Simulation summary

[HSE06+D3(BJ)] ordered HfS0.5Se1.25Te0.25 (Pm) (remark: doubtful): calculated widest gap in the density of states around EF = 0.432 eV
[r2SCAN+SOC] Se8Sn2Zr3 (110) surface (C2/m), 20.0 Å film (remark: doubtful: it includes the strain energy of another functional's geometry): γ_surf = 0.36 J m⁻²
[HSE06 hybrid DFT] CsF5Pb2 (I4/mmm), neutral fluorine vacancy (2-fold site), 32-atom cell (remark: doubtful: the result may have an error that comes from the set-up or the analysis): largest atomic spin magnetic moment = 0.081 μ_B
[HSE06 hybrid DFT] Cu3Au-type Cu3Pt, copper-site calcium, 1 in 24: substitution energy = -0.22 eV
[SCAN0] CsSrTeF (P4/nmm): V/N = 31.4 Å^3/atom
[HSE06 hybrid DFT] Ca3Ga2O6 (I4/mmm), oxygen-site nitrogen (2-fold site), 16.7% N: calculated widest gap in the density of states around EF = 1.522 eV, calculated HOMO-LUMO energy gap ΔEHL = 0.000 eV, total spin moment ms of the cell = 1 μ_B, largest atomic spin magnetic moment = 0.648 μ_B
[rVV10] Co3Si (I4/mmm): density of states N(E) averaged over approximately EF ± 0.4 eV = 1.322 states/eV per atom, spin polarization near EF = -17.88 %, largest atomic spin magnetic moment = 1.141 μ_B
[r2SCAN meta-GGA] NbPdTa (100) surface (P4/nmm), 6.5 Å film: vacuum work function = 3.86 eV
[OFR2] N7Zr8 (C2/m), neutral native nitrogen interstitial, 30-atom cell, Zr-rich (remark: doubtful: it includes the strain energy of another functional's geometry): E_form = 0.65 eV
[r2SCAN meta-GGA] Ag4AuSb2Sn (P-4m2): a-axis lattice constant = 4.303 Å, unit-cell edge length c = 8.944 Å, mass per unit volume = 9.933 g/cm3, ⟨dNN⟩ = 2.988 Å, mean Sb–neighbor distance (12 nearest neighbors) = 3.090 Å
[rVV10] ClH2HgN (Pmma), 2D slab, 2 layers: electron affinity χ = 6.66 eV
[rev-vdW-DF2] Sb3ScSe4Te2 (Cm), 2D slab, 1 layer (remark: doubtful): ionisation energy = 5.84 eV
[HSEsol] marcasite-type osmium ditelluride (010) surface, 12.8 Å film: ionisation energy = 5.07 eV
[r2SCAN+rVV10] La2N3OTa (Immm) (remark: doubtful): electron effective mass = 0.30 mₑ
[SCAN+rVV10] KScO2 (P63/mmc), P substituting for O, 1 in 16: total spin moment ms of the cell = 1.008 μ_B, largest atomic spin magnetic moment = 0.334 μ_B
[BLYP+U] aluminum nitride (F-43m), aluminum-site antimony, 1 in 27: total spin moment ms of the cell = 0.002 μ_B, largest atomic spin magnetic moment = 0.000 μ_B
[r2SCAN meta-GGA] Na2TaBiO6 (R3), Ti substituting for Bi, 1 in 4: total spin moment ms of the cell = 1 μ_B, largest atomic spin magnetic moment = 0.122 μ_B
[mBEEF] Sc2TiZnN (P2/m), In substituting for Zn, 1 in 6: density of states N(E) averaged over approximately EF ± 0.4 eV = 0.530 states/eV per atom
[r2SCAN+SOC] Cu3In (100) surface (I4/mmm), 5.7 Å film (remark: doubtful): density of states N(E) averaged over approximately EF ± 0.2 eV = 0.410 states/eV per atom
[r2SCAN+D3(BJ)] TaSn3S8 (P2/m), Cl substituting for S (site 1 of 4), 1 in 16: substitution energy = -0.13 eV
[r2SCAN meta-GGA] S6Se2Sn3Ta, neutral sulfur vacancy (site 3 of 6) in a sheet, 36-atom cell (remark: doubtful): vacuum work function = 5.08 eV
[r2SCAN meta-GGA] Hf6In5Sb (010) surface (Cmmm), 13.2 Å film: vacuum work function = 3.88 eV
[HSE06 hybrid DFT] CoRuSc2 (110) surface (P4/mmm), 4.4 Å film (remark: doubtful: the cells may be in different spin or electronic states, so their differences needn't come from the stated change): largest atomic spin magnetic moment = 1.866 μ_B
[PET-OMat-S (machine-learned potential)] Pt3Se4 (R-3m), neutral Pt vacancy (next to 6 Se), 28-atom cell, Se-rich (remark: doubtful: it includes the strain energy of another functional's geometry): E_form = 2.28 eV
[r2SCAN meta-GGA] FePtPdNi5 (Amm2), Au substituting for Pt, 1 in 4 (remark: doubtful: the average over energy may be far from the value at the Fermi level itself, and can even change the other way): spin polarization near EF = -67.11 %
[DFT (PBEsol)] CaO4 (P2/m), (110) surface, 9.1 Å film: ⟨dNN⟩ = 1.554 Å, slab thickness d between the centres of the outermost atoms = 8.561 Å, shortest interatomic distance d_min = 1.253 Å
[HSE06 hybrid DFT] barium titanate (001) surface (C2/c), 8.9 Å film: γ_surf = 0.69 J m⁻²
[r2SCAN meta-GGA] C2Hf3N3Ti2 (R-3m), neutral titanium-on-hafnium antisite defect (next to 6 C), 40-atom cell: density of states N(E) averaged over approximately EF ± 0.4 eV = 0.292 states/eV per atom
[SevenNet-0 (machine-learned potential)] Co3NiPt2Si3 (P3m1): lowest q = 0 optical phonon frequency ν_opt (minus sign if imaginary) = 65.02 cm⁻¹
[PET-MAD-S 1.6 (machine-learned potential)] B2Co3Sc (P6/mmm), scandium-site magnesium, 1 in 6: substitution energy = 1.62 eV
[r2SCAN meta-GGA] MnPt2Zr (100) surface (I-4m2), 7.8 Å film (remark: doubtful: it includes the strain energy of another functional's geometry): γ_surf = 2.21 J m⁻²
[r2SCAN meta-GGA] ordered Sn0.25Ge0.75 (Cmcm), neutral germanium vacancy (next to 2 Ge and 2 Sn), 32-atom cell: mean outward relaxation of the nearest neighbours around the defect = -0.326 Å, maximum host-atom displacement = 0.452 Å